the transfer of one O atom from adsorbed cyclo[CH(O)CHCHCHCHCH] to the Ru(0001) surface to leave adsorbed C6H6 was studied in harmonic transition-state theory on RPBE//rev-vdW-DF2, where its log10 of the forward rate constant in s⁻¹ at 200 °C equals 7.3, its log10 of the forward rate constant in s⁻¹ at 300 °C equals 8.3, its log10 of the forward rate constant in s⁻¹ at 400 °C equals 9.0 and its 300 °C reverse rate constant per site at unit coverages, log10(k/s⁻¹) equals -3.7.
the reaction MoF6* + Si* → MoF5* + SiF* on Si-terminated tetragonal MoSi2(112) was studied in harmonic transition-state theory on optB88-vdW//rev-vdW-DF2 (remark: the same calculation in rev-vdW-DF2 missed its lab check on barriers; the surface itself rearranges; a lower path, on which other bonds change too, may exist; only an estimate, as no saddle converged), where its log₁₀(k1/s⁻¹), forward step, per site with θ = 1 for each adsorbed reactant, T = 200 °C equals -14.5, its log₁₀(k1/s⁻¹), forward step, per site with θ = 1 for each adsorbed reactant, T = 300 °C equals -10.0, its log₁₀(k1/s⁻¹), forward step, per site with θ = 1 for each adsorbed reactant, T = 400 °C equals -6.8 and its 300 °C reverse rate constant per site at unit coverages, log10(k/s⁻¹) equals -13.1.
Within harmonic transition-state theory on RPBE//rev-vdW-DF2, CoH(PF3)* → CoH* + PF3* on Co(0001) (remark: a ligand is bound by another atom than usual) is found to have a log10 of the forward rate constant in s⁻¹ at 200 °C of 7.7, a log10 of the forward rate constant in s⁻¹ at 300 °C of 8.6 and a log10 of the forward rate constant in s⁻¹ at 400 °C of 9.3.
dissociation of adsorbed CH3C into CH2C* and H* on Si-terminated t-WSi2(112) (tetragonal) was studied in harmonic transition-state theory on rev-vdW-DF2 (remark: this method missed its lab check on barriers), where its log10 of the forward rate constant in s⁻¹ at 200 °C equals 1.0, its log10 of the forward rate constant in s⁻¹ at 300 °C equals 3.1 and its log10 of the forward rate constant in s⁻¹ at 400 °C equals 4.6.